{"formula": "AgAl5S8", "sg": "F-43m", "case": "P on S's site", "xc": "a hydrogen-like model (on r2SCAN's band mass)", "remark": "a hydrogen-like estimate", "depth ΔE of the deepest defect level from the closer of E_c and E_v [eV]": 0.12, "dopant acceptor level above the VBM [eV]": 0.12}